[vdW-DF-cx] beta-cobalt monoaluminide, +2.4% shear strain between [110] and [001] (remark: without LO-TO splitting): top optical phonon = 357 cm-1
[HSE] Pb2Ge3S2Se3 (space group R3m), at 0.5 GPa: calculated band gap = 0.66 eV
[OFR2] Nb5W (space group C2/m): volume = 17.3 Å³/atom
[LDA] KRb3SeTe (space group R3m): energy of formation = -1.16 eV/atom
[GGA-PBEsol] NiAu2Zn (space group Pmmm): bulk modulus = 170 GPa
[GGA-PBEsol] MnPd2In (space group Fm-3m), +0.75% biaxial strain in the (001) plane: lowest optical phonon at the zone centre (negative if imaginary) = 117.4 cm⁻¹
[SevenNet-l3i5 (machine-learned potential)] GePtO4 (space group I41md): volume = 10.7 Å³/atom
[r²SCAN] LiNbPtZn (space group F-43m): hole mass (harmonic mean over directions) = 0.225 m_e
[r²SCAN] ZrAuZn4 (space group P6/mmm), +0.8% biaxial strain in the (11-20) plane: volume = 16.1 Å³/atom
[PET-OMat-S+D3(BJ) (machine-learned potential)] AgHg2TlTe4 (space group I-42m): shear modulus (Hill average) = 12.52 GPa, Young's modulus (Hill average) = 33.88 GPa, elastic constant C11 = 46.93 GPa, elastic constant C12 = 33.91 GPa, elastic constant C13 = 33.74 GPa, elastic constant C33 = 48.59 GPa
[DD-RSH-CAM] RbNa2P (space group Fm-3m): calculated band gap = 1.65 eV
[r²SCAN] TiGeSi (space group P4/mmm), on the lattice of WGeSi: resistivity times mean free path, ρλ (along c) = 10.77 10⁻¹⁶ Ω m²